| crystal | space group | case | theory | remark | result |
|---|---|---|---|---|---|
| gas-phase electron-impact dissociative ionization HC3N + e⁻ → CH⁺ + NCC + 2e⁻ | - | parent molecule: cyanoacetylene | r2SCAN-D4//ωB97X-D3(BJ) | - | thermodynamic threshold energy at 0 K 20.22 eV |
| HfSiO4 | I41/amd | Ti on Si's site | DFT-r2SCAN | - | nearest-neighbour Ti–O distance, charge state 0 1.79 Å; Ti displacement from the ideal lattice site, charge state 0 0.00 Å; nearest-neighbour Ti–O distance, charge state -1 1.85 Å; Ti displacement from the ideal lattice site, charge state -1 0.00 Å; nearest-neighbour Ti–O distance, charge state -2 1.90 Å; Ti displacement from the ideal lattice site, charge state -2 0.03 Å |
| CHNH adsorbed on Si/Ti-terminated C54-TiSi2(131) (axes a < b < c) | - | - | RPBE//rev-vdW-DF2 | the same calculation in rev-vdW-DF2 missed its lab check | formation energy relative to CH4(g), NH3(g) and H2(g) 1.34 eV |
| hydroxylated (101) face of α-cristobalite (SiO2) bearing 4.9 Q³ silanols per nm² | - | etch step (*O)2Si(OH)2 + H2O(g) → (*O)Si(OH)3 + *OH (H2O breaking the Si-O back bond; once the site has reacted with 1 H2O), 1.63 nm² supercell | transition-state theory on RPBE//r2SCAN+rVV10 | r2SCAN+rVV10 missed its lab check on barriers; a higher saddle may lie on the way | log10 of the reaction rate per free site in s⁻¹ from the gas phase at 1 Torr and 250 °C -9.8; log10 of the reaction rate per free site in s⁻¹ from the gas phase at 1 Torr and 600 °C -5.3; log10 of the rate constant in s⁻¹ for reaction from the adsorbed state at 25 °C -12.8; log10 of the rate constant in s⁻¹ for reaction from the adsorbed state at 250 °C -2.2; log10 of the rate constant in s⁻¹ for reaction from the adsorbed state at 600 °C 3.4 |
| c-elemental silicon | - | iron at an interstitial site (Fe_{i}), +1 charge state, S = 3/2, near-C3v symmetry | PBEsol on HSE06 geometries | - | spin population summed over all Fe atoms 2.06 electrons; spin population summed over all Si atoms 0.94 electrons |
| HfBr2 adsorbed on Hf/N-terminated HfN(100) | - | - | optB88-vdW//rev-vdW-DF2 | the same calculation in rev-vdW-DF2 missed its lab check | energy of formation from Hf(s), HBr(g) and H2(g) -4.57 eV |
| an intermediate of the gas-phase silylation Ru(MeCp)2 + SiH4 → Ru(MeCp)(SiH3) + MeCpH | - | singlet, whose only reacting bonds are the old Ru-C and the new Ru-Si; MeCpH: 1-methylcyclopentadiene | ωB97M-V//ωB97X-D3(BJ) | not checked against measurements | enthalpy minus the summed enthalpies of the isolated reactants, all at 298 K 110.9 kJ/mol |
| wurtzite ZnO | P63mc | N on O's site, charge +1, spin 1, about C1 symmetry, nucleus: N with 4 Zn at 2.01 to 2.25 Å, part of the defect and with the most spin | r2SCAN on HSE06 geometries | this charge is never the stable one | ¹⁴N nuclear quadrupole coupling constant -4.92 MHz; spin-up minus spin-down electron count in the atom's Voronoi cell 1.209 electrons |
| Al in place of Hf at the 180° domain wall on (010) in polar orthorhombic (Pca21) Hf0.5Zr0.5O2 | - | with the tetragonal pattern reversed and the polar layers in register, which is locally Pbca, cations ordered in planes that alternate along c, at +1% biaxial strain across the polar axis, charge -1, defect at (0, 0, 0) of the non-polar parent's cell, one defect per 53 Å² of wall, wall moving with oxygen crossing the cation plane | LDA on r2SCAN+rVV10 geometries | not checked against measurements; uncorrected for its images' field, which can attract the wall | barrier to the wall stepping through the defect in the more favorable direction 0.623 eV; energy barrier for the domain wall to step through the defect in the harder direction 0.832 eV; largest overall uphill energy for the domain wall to get past the defect, easier of the two directions 1.017 eV; highest overall energy barrier for domain-wall motion past the defect in the harder direction 1.018 eV |
| AlSb | F-43m | Si on Sb's site, charge -1, no free-carrier scattering, 1e20 defects/cm³ | PBEsol (partly with r2SCAN force constants) + T-matrix and Boltzmann transport | the same calculation in r2SCAN missed its lab check on dopants that give free carriers; the defect's scattering is probably a little low | average phonon-defect scattering rate at 0.5 THz 0.050 ns⁻¹; average phonon-defect scattering rate at 1 THz 0.92 ns⁻¹; average phonon-defect scattering rate at 1.5 THz 7.5 ns⁻¹; average phonon-defect scattering rate at 2 THz 32 ns⁻¹; average phonon-defect scattering rate at 3 THz 110 ns⁻¹ |
| gas-phase reaction SiCl3OCH(CH2N(CH3)2)(CH3) → CH3N(CH3)CH2CHCH2 + SiCl3OH | - | - | RPBE//PBE0-D3(BJ) | the same calculation in ωB97M-V missed its lab check on main-group barriers | single-step activation enthalpy at 298 K 187.6 kJ/mol |
| As substituting for one Cu atom at a depth of 4.1 Å in Cu(111) | - | - | BEEF-vdW on rescaled rev-vdW-DF2 geometries | the same calculation in rev-vdW-DF2 missed its lab check on pure metals | reaction energy of As-for-Cu substitution by AsH3 gas, with 3/2 H2(g) and solid Cu as by-products -0.44 eV |